crystal  symmetry  theory  remark  energy of mixing from Nb4Au3 and V4Au3 in the P6/mmm structure [meV/atom]
Nb2V2Au3  P3m1  PBEsol  not the ground state; doubtful: the cell and its end members may not have kept one structure  16.34